{"formula": "4H-SiC", "sg": "P63mc", "case": "As on Si's site next to a vacancy of Si, 4H polytype, charge -2, spin 1/2, on the quasi-cubic site of Si and the quasi-cubic site of Si, about C1 symmetry, nucleus: C with 4 Si at 1.88 to 1.90 Å, 2.91 Å from the atom with the most spin", "xc": "HSE", "isotropic HFCC for ¹³C [MHz]": 16.6, "dipolar ¹³C hyperfine coupling constant T (A∥ = a_iso + 2T) [MHz]": 5.49, "net unpaired spin inside the atomic Voronoi polyhedron [electrons]": 0.047, "net s-electron spin within the atom's projector augmented-wave sphere [electrons]": 0.003, "p contribution to the site's PAW-sphere spin magnetisation [electrons]": 0.028}